Computed values

Crystal	Space group	System	Method	Remark	Result
monoclinic ZrO2	No. 14	W substituting for Zr, charge +1, spin 1/2, about C1 symmetry, nucleus: O with 1 W at 1.91 Å and 2 Zr at 2.18 to 2.21 Å, 1.91 Å from the atom with the most spin	r2SCAN on HSE06 geometries	-	quadrupole coupling eQVzz/h of ¹⁷O 2.74 MHz; net spin on the atom (in its Voronoi cell) 0.033 electrons
bare (110) surface of rutile SnO2	-	gain peak (mostly the Mo-O stretch of O bonded to Mo) in the infrared difference spectrum (after less before, reacting groups only, field normal to the surface, 20 cm-1 line width) of the step MoO2Cl2 → MoO2Cl* + Cl*, 1.3 nm² cell	r2SCAN+rVV10	such values missed their lab check in r2SCAN+rVV10; the product may have lower forms	harmonic wavenumber 1048 cm-1
a-InGaO (In:Ga = 1:1)	-	Ga atom (bonded to 5 O at 1.87 to 2.02 Å), defect-free, quenched sample 8	LAK on r2SCAN geometries	such values missed their lab check; a learned potential made the glass	quadrupole coupling C_Q of ⁷¹Ga 15.6 MHz
aqueous equilibrium [Cd(SO4)(H2O)5] + SO4²⁻ ⇌ [Cd(SO4)2(H2O)4]²⁻ + H2O	-	ligand, in any protonation state: sulfate	r2SCAN-D4/SMD//B3LYP-D4 with no outer waters	the same calculation in ωB97M-V/SMD missed its lab check; the method's mean absolute error on like measurements is 10.1 log units	log10 of the binding constant at 25 °C 7.9
alpha-Al2O3	-	W substituting for Al, net spin 0 μB at charge -3 and 1 μB at charge -4	DD-r2SCAN	one charge is never the lowest (negative U); an unsure charge correction; a lower state was found	transition level above valence band (-3/-4) 8.45 eV; transition level below conduction band (-3/-4) 1.70 eV
CoCl2(10-14)	-	top Co atom (originally bonded to 5 Cl) carrying 1 dmae (the surface has 1 Cl fewer; dmae = 2-dimethylaminoethoxide), 1.49 nm² cell	r2SCAN+rVV10	-	Bader charge of the Co atom 1.23 e; total Bader charge of the ligands -0.52 e; outward displacement of the Co atom -0.14 Å; length of the Co atom's shortest bond to the surface 2.29 Å; number of the Co atom's remaining bonds to the surface 4
monoclinic HfO2	No. 14	Ti substituting for Hf next to N substituting for O, charge +2, spin 1/2, on the O site with 3 Hf at a mean 2.08 Å, about C1 symmetry, nucleus: Ti with 6 O at 1.92 to 2.26 Å and 1 N at 2.01 Å, part of the defect, 2.01 Å from the atom with the most spin	r2SCAN on HSE06 geometries	not checked against measurements	quadrupole coupling eQVzz/h of ⁴⁷Ti -39.8 MHz
reaction Ni(CO)4* → Ni(CO)3* + CO* on Ni-terminated δ-Ni2Si(100) (axes b < a < c) precovered with 7.6 H per nm²	-	1.05 nm² cell	harmonic transition-state theory on r2SCAN+rVV10//rev-vdW-DF2	the same calculation in rev-vdW-DF2 missed its lab check on clean surfaces' barriers; the layer rearranges into a higher form than its reference, and a lower one may exist; an adsorbed state may be short-lived; it may split as it lands; the barrier may be too high, as the path starts above the reactants' lowest state; may be too fast, as any rise to the separated fragments isn't counted	log10 of the forward rate constant in s⁻¹ (200 °C) 7.5; log10 of the forward rate constant in s⁻¹ (300 °C) 8.3; log10 of the forward rate constant in s⁻¹ (400 °C) 8.9